compound  system  functional  remark  bond length C-H [Å]  bond length C-C [Å]  height above the adsorbate-free surface's top heavy atom [Å]
dehydrated amorphous SiO2 surface exposing strained silicon atoms and bearing 1.4 free OH groups per square nanometer  C atom (bonded to 3 H and C) of intact adsorbed Si(nPr)(OMe)3, surface concentration Γ = 0.69 nm⁻²  r²SCAN+rVV10  one small patch, and a learned potential made the glass; the surface is metastable, as it has a lower form  1.09  1.52  2.8